r²SCAN run on half-Heusler NiZrGe finished: bulk modulus = 149 GPa
HSE06 run on Nb4W2Mo3 in P-3m1, Sc substituting for Nb (14-fold site), 1 in 16 finished: substitution energy = 1.4 eV